Calculated properties

- TiNbWRu3 (P4mm): PBEsol+DMFT largest long-lived d-shell local moment in the paramagnetic state 0.160 μ_B, largest unscreened (instantaneous) d-shell local moment 1.735 μ_B, quasiparticle mass enhancement 1.132
- C12H12Br2Cl2CuN2 (P-1): PBEsol+DMFT largest long-lived d-shell local moment in the paramagnetic state 0.207 μ_B, largest unscreened (instantaneous) d-shell local moment 0.493 μ_B